Task: estimate the LAK on r²SCAN geometries result for an O atom (neighbours Ga at 1.87 Å (which has 3 O), Zn at 2.01 Å (4 O), Zn at 2.01 Å (4 O), In at 2.14 Å (6 O); 2.82 Å from the defect) at an O vacancy (charge +1; the missing O was bonded to 2 Ga and 1 Zn; nearest metals Ga at 1.5 Å, Ga at 1.8 Å, Zn at 2.0 Å, In at 3.2 Å and Zn at 3.2 Å) in amorphous In-Ga-Zn oxide (In:Ga:Zn = 1:1:2) (remark: not checked against measurements; a learned potential made the glass; the structure isn't a minimum in HSE06; this form is never the stable one in HSE06).
Answer: isotropic hyperfine interaction constant of the ¹⁷O nucleus -37.5 MHz, smallest-magnitude principal value of the ¹⁷O hyperfine tensor -25.0 MHz, oxygen-17 principal hyperfine parameter A of intermediate magnitude -25.2 MHz and largest-magnitude principal component of the oxygen-17 hyperfine interaction -62.4 MHz

Q: What does r²SCAN with HSE06 band edges give for C_O in triclinic ordered Hf0.5Zr0.5O2 (space group P-1) (chemically ordered alloy, 2i lattice site, neighbour shell of 1 Hf, 2 Zr and 1 O with mean radius 2.20 Å) (remark: a charge may not be stable; the host's gap may be too narrow)?
A: The (+/0) thermodynamic transition level above the valence band edge is 2.97 eV, the (+/0) thermodynamic transition level below the conduction band edge is 2.41 eV, the (0/-) thermodynamic transition level above the valence band edge is 3.06 eV and the (0/-) thermodynamic transition level below the conduction band edge is 2.32 eV.

Task: estimate the r²SCAN + T-matrix and Boltzmann transport result for Ag_C in 3C-carborundum (q = +3, no scattering by free electrons or holes) (remark: this method missed its lab check on dopants that give free carriers; the defect's scattering is probably a little low).
Answer: κ_L at 300 K with 1 × 10¹⁷ defects/cm³ 500 W/m-K, lattice component of the thermal conductivity at 300 K with 1 × 10¹⁸ defects per cm³ 484 W/m-K, lattice thermal conductivity (LTC) with 1 × 10^19 defects/cm^3 at T = 300 K 400 W/m-K and phonon thermal conductivity at 300 K and a defect density of 1 × 10²⁰ cm⁻³ 186 W/m-K

Task: estimate the PBE0-D3(BJ) result for the gas-phase reaction Sn(nBu)Cl3 → SnCl3 + nBu.
Answer: interatomic distance from tin to the carbon atom of the leaving ligand in the reactant 2.136 Å, summed Wiberg-Mayer bond order to the departing ligand 0.84, relaxed force constant of the breaking bond 204 N/m, Σq_Bader over the atoms of the leaving ligand, reactant state -0.18 e and non-ZPE-corrected dissociation energy to fragments in their unrelaxed geometries 304 kJ mol⁻¹

Q: What does RPBE-D3//r²SCAN+rVV10 give for AlMe2(OiPr) adsorbed on Ge(100)-(2×1), with one H on each dimer atom (molecular adsorbate, areal density 0.78 nm⁻²) (remark: not checked against measurements; counts from the monomer, though the vapour can be largely dimers; at best metastable, as a reacted form is lower in r2SCAN+rVV10)?
A: The binding energy to the surface (negative if bound) is -0.54 eV.

Q: What does PBEsol on rescaled r²SCAN geometries (VASP) give for Sn_Al at the (111) intrinsic stacking fault in cubic aluminum monophosphide (space group F-43m) (+1 charge state, referenced to the corresponding bulk site on the energetically favored side of the polar fault) (remark: not checked against measurements; uncertain by about 0.005 eV from the potential step across the fault)?
A: The site energy ΔE in a hexagonal (h) stacking environment, 0.4 Å from the centre of the planar defect towards the cation-terminated face is 0.042 eV, the site energy at 2.8 Å from the fault center toward the anion face (hexagonal stacking) is 0.053 eV and the site energy ΔE in a cubic stacking environment, 3.6 Å from the centre of the planar defect towards the cation-terminated face is 0.023 eV.

Q: What does HISS give for a three-Ga-backed N dangling-bond trap near the Al2O3-on-GaN(0001) interface (1.1 Å into the GaN from interface 2, the N face, (000-1), of GaN against Al2O3, total charge 0, reaction: N-H + H′2 → N-H′ + HH′) (remark: one path at one site in one model; not checked against measurements)?
A: The barrier for the forward reaction is 2.08 eV, the reverse barrier is 2.08 eV and the ΔE = E_final − E_initial is 0.00 eV.

Task: estimate the BEEF-vdW on rescaled rev-vdW-DF2 geometries result for Nb_Si in NiSi(111) (Ni/Si-terminated, site depth 4.9 Å) (axis convention b < a < c) (remark: the same calculation in rev-vdW-DF2 missed its lab check on pure metals).
Answer: substitution energy of Nb for Si relative to bulk Nb and bulk Si 1.51 eV

Task: estimate the optB88-vdW//rev-vdW-DF2 result for the CH3* + O* → CH2* + OH* step on the (111) surface of Ir (remark: not checked against measurements).
Answer: reaction energy at infinite separation of the adsorbed species 0.25 eV

Task: estimate the HSE06-D3(BJ)//r²SCAN+rVV10 result for the reaction F* + MoOCl4 → MoOFCl4* (bound by one of its O in the place of that F) on amorphous Al2O3 with 7.2 F per nm² (1.11 nm² cell) (remark: not checked against measurements; one patch of a glass that a learned potential made; the slab has a lower form).
Answer: ΔE, separated reactants → adsorbed products -0.69 eV

Task: estimate the r²SCAN-D4//ωB97X-D3(BJ) result for the gas-phase electron–BF2(OH) collision process yielding the BF(OH)⁺ fragment ion, a neutral F atom and 2 free electrons (remark: not checked against measurements).
Answer: 0 K thermochemical limit for the reaction 14.85 eV

Q: What does hybrid DFT (HSE06) give for Cu_Ga in gallium monophosphide (using elemental reference phases for the atomic chemical potentials) (remark: not checked against measurements)?
A: The formation energy for E_F in the middle of the band gap is 1.57 eV, the preferred defect charge q with the electron chemical potential at mid-gap is -2 e, the E_form at the VBM (q = 0) is 2.60 eV, the E_form at the VBM (q = -1) is 2.94 eV and the E_form at the VBM (q = -2) is 3.83 eV.